We ran TASK on C on O's site with added H near the interface of amorphous SiO2 on amorphous InGaZnO4 (2.2 Å into the amorphous InGaZnO4 from interface 2) (remark: one site in one model; a metastable level in HSE06; the glass itself may hold the carrier; the passivant doesn't stay bonded at the defect; includes a wider rearrangement of the stack; an unsure charge correction; the same calculation in HSE06 missed its lab check) and found that its trap energy ET − EV for the +7/+5 transition, with respect to the a-InGaZnO₄ valence band is 2.44 eV and its trap energy ET − EV for the +4/+3 transition, with respect to the a-InGaZnO₄ valence band is 0.90 eV. When wurtzite ZnO with Sc on 8.33% of the cation sites and compensating vacancies on 4.17% of the cation sites (stress-free, one quasi-random Zn42Sc4O48 cell) is calculated with PBEsol (remark: the same calculation in r2SCAN+rVV10 missed its lab check), the high-frequency relative permittivity ε∞ perpendicular to c is 4.67 and the εzz^∞ (z ∥ c) is 4.74. When vacancy-mediated Be diffusion in niobium nitride [P6̄m2, #187] (on Nb's site, paired with a vacancy of Nb) is calculated with r2SCAN (remark: not checked against measurements), the vacancy–solute binding energy, positive for attraction is 1.39 eV. We ran r²SCAN+rVV10 on the etch step (*Si)Si(OH)3 + H2O(g) + NH3(g) → *SiH + NH3(g) + Si(OH)4(g) (H2O breaking the last Si-Si back bond, with NH3 as the proton's relay; once the site has reacted with 2 H2O) on Si(110) with a monolayer of H (one on each outermost Si atom) (1.25 nm² cell) (remark: not checked against measurements) and found that its combined adsorption energy E_ads of both molecules in the pre-reaction complex (negative if favourable) is -1.08 eV. When N on As's site next to interstitial H in zinc-blende GaAs [F-43m] (net spin 0 μB at charge +1 and 1 μB at charge 0) is calculated with HSE06, the ε(+/0) − Ev is 1.01 eV and the Ec − ε(+/0) is 0.34 eV. We ran optB88-vdW//rev-vdW-DF2 on the reaction Rh(EtCp)(chd)* → Rh(cyclo[C(CHCH3)CHCHCHCH])(chd)* + H* on Rh(211) precovered with 1.1 (EtCp) per nm² (1.78 nm² cell, chd: 1,3-cyclohexadiene) (remark: the same calculation in rev-vdW-DF2 missed its lab check on clean surfaces' barriers; an adsorbate's ring lies on the surface, and has nearly left its metal; DFT didn't follow the whole path) and found that its reaction barrier measured from the adsorbed reactant is 0.68 eV. When an O atom (bonded to 3 In and 1 Zn; 3.23 Å from the defect) at an O vacancy (charge +2; the missing O was bonded to 1 In and 2 Ga; nearest metals Ga at 1.9 Å, In at 2.0 Å, Ga at 2.2 Å, In at 2.9 Å and Ga at 3.6 Å) in a-InGaZnO (In:Ga:Zn = 2:3:1) is calculated with r2SCAN (remark: such values missed their lab check; a learned potential made the glass; includes a lasting rearrangement of the glass; the sign means little, as η is near 1), the nuclear quadrupole coupling constant C_Q of ¹⁷O is 1.50 MHz and the quadrupolar asymmetry parameter ηQ is 0.92. We ran r²SCAN ΔSCF on r²SCAN+rVV10 geometries on a C atom (bonded to H, 2 C and Pt, and to Mo of the surface) of intact adsorbed Pt(MeCp)Me3 on bare (110)-oriented molybdenum surface (coverage 0.89 per nm²) (remark: its lab check passed, but had no case like this; partly dissociated, with a bond stretched by over 18%) and found that its C 1s BE (vs. EF, one-point calibration to experiment) is 284.31 eV.